Computed values

formula & system & theory & remark & result \\
\hline
CHCHCHC* + O* -> CCHCHC* + OH* on Ni (111) & - & rev-vdW-DF2 & - & d(C–H) at the transition state for the bond being cleaved 1.45 angstrom; forming H-O bond distance at the TS 1.29 angstrom; transition-state imaginary-mode wavenumber with immobile slab atoms, sign dropped 1653 cm-1; net charge on the adsorbate at the saddle point (Bader partitioning) -1.43 e; ZPE(TS) − ZPE(reactant state) -0.16 eV \\
indium gallium oxide (amorphous, 1 In per 2 Ga) & In atom (neighbours O at 2.14, 2.16, 2.20, 2.35 and 2.54 Å; nearest metal In at 3.05 Å; 2.26 Å from the defect) with the most spin in its sphere at an O vacancy (charge +1; the missing O was bonded to 4 In; nearest metals In at 2.2 Å, In at 2.3 Å, In at 2.3 Å, Ga at 3.3 Å and Ga at 3.6 Å) & LAK on r2SCAN geometries & not checked against measurements; a learned potential made the glass; it may ionize in a larger cell; the isotropic part lacks core polarization; this form is never the stable one in HSE06 & ¹¹⁵In isotropic hyperfine coupling constant 2419 MHz; ¹¹⁵In hyperfine interaction along the principal axis of weakest coupling 2371 MHz; principal value of A(¹¹⁵In) with the second-largest magnitude 2374 MHz; strongest principal hyperfine coupling to the indium-115 nucleus 2510 MHz \\
amorphous InGaZnO4 of low density (5.53 g/cm³) & Ga atom (bonded to 5 O; 3.71 Å from the defect) at an O vacancy (charge +2; the missing O was bonded to 1 Ga and 3 Zn; nearest metals Ga at 2.3 Å, Zn at 2.6 Å, Zn at 3.1 Å, Zn at 3.5 Å and Ga at 3.6 Å) & HSE06 on r2SCAN geometries & such values missed their lab check; a learned potential made the glass & ⁷¹Ga C_Q -11.6 MHz \\
clean Si(001)-2×1, with its top layer of Sb & reaction Sn (adatom) + Sb (top layer) → Sn (top layer) + Sb (adatom) (incorporation of an adatom), 2.36 nm² cell & RPBE//r2SCAN+rVV10 & not checked against measurements; includes a rearrangement of the surface & incorporation energy (negative if favourable) 0.62 eV \\
heterostructure of Al2O3 on 4H-SiC with (0001) substrate orientation & Al atom (bonded to 4 O at 1.76 to 1.80 Å; 4.5 Å into the amorphous Al2O3 from the interface at the Si face (0001) of 4H-SiC) in a stack & HSE06 ΔSCF & atoms' shifts narrowly missed their lab check; one small model of the interface; the frozen core made Al's shifts 12% off in test molecules & ΔBE(Al 2p) vs. the amorphous Al2O3 interior mean -0.06 eV \\
Co at the Σ7 (0001) twist grain boundary in hcp Ru & 0.75 solute atoms per nm² & DFT-r2SCAN & this method missed its lab check & energy change on moving the solute from its most stable bulk Ru site to the most stable segregation site (negative if bound) -0.33 eV \\
electron-induced heterolytic dissociation HfCl4(AsH3) → HfCl4⁻ + AsH3⁺ in the gas phase & - & ωB97M-V//ωB97X-D3(BJ) & not checked against measurements & thermochemical threshold E_th(0 K) 8.81 eV \\
reaction MoO(acac)2* → Mo(acac)2* + O* on Mo(321) & acac: acetylacetonate & rev-vdW-DF2 & this method puts whole depositions too far uphill & reaction energy for separately adsorbed reactants and products -0.23 eV \\
amorphous SiO2 surface with an OH density of 4.1 nm⁻² & MoF6 adsorbed on a full inhibitor layer of ethanol (bound by EtOH + OH* → C2H5O* + H2O; 3.4 per nm²), less one molecule per cell,, slab cell with a surface area of 1.45 nm² & optB88-vdW//r2SCAN+rVV10 & not checked against measurements; one patch of a glass that a learned potential made; the slab has a lower form & energy of molecular adsorption, with negative values meaning bound -0.44 eV \\
hydrogenated amorphous silicon carbonitride (SiCN:H) with 39% H (modelled as Si36N22C28H54) & reaction Si-N + CH3OH → Si-OCH3 + H-N of one molecule with one Si-N bond, at one 1.77 Å bond picked as typical, with the attacked Si bonded to 1 N and 3 C, and the leaving N to 3 Si at angles of 113° and 119° to the bond & r2SCAN+rVV10 & not checked against measurements; the glass is a bond-switching model & ΔE(free molecule + empty glass → pre-reaction complex) -0.41 eV \\
Σ3 (55-1)/(117)[1-10] asymmetric tilt grain boundary in rock-salt HfN & - & LAK + Landauer transport & the same calculation in r2SCAN missed its lab check on pure metals' clean boundaries & specific resistance 1.96 fΩ m²; mean electron reflectance with the (55-1) grain as the incident side 69.5 %; mean electron reflectance with the (117) grain as the incident side 67.6 %; area-normalized Landauer conductance 0.3500 ×10¹⁵ S/m² \\
gas-phase dissociative ionization e⁻ + MoPhCl5 → MoPhCl4 + Cl⁺ + 2 e⁻ & - & r2SCAN-D4//ωB97X-D3(BJ) & not checked against measurements & thermochemical threshold E_th(0 K) 14.47 eV \\